B_Si+H near the a-SiO2/a-InGaZnO4 interface (model 2) (z = 3.0 Å into amorphous SiO2, with z = 0 at interface 1) was studied in HISS (remark: one site in one model; shallow levels aren't counted), where its thermodynamically stable charge state for all Fermi levels in the gap of amorphous InGaZnO4 equals 0.00 e.